Simulation summary

r²SCAN+rVV10 predicts that amorphous Hf0.76Ta0.17Zr0.07O2.085 (remark: a learned potential made the glass) has a density of 9.02 g/cm³.

r²SCAN+rVV10 gives amorphous Al0.73Si0.16Zr0.11O1.635 (remark: a learned potential made the glass) a density of 3.27 g/cm³.

r²SCAN gives amorphous Fe52B32Co16 (remark: a learned potential made the glass) a density of 7.30 g/cm³.

r²SCAN+rVV10 predicts that amorphous Sb23Se10Te67 (remark: a learned potential made the glass) has a density of 5.79 g/cm³.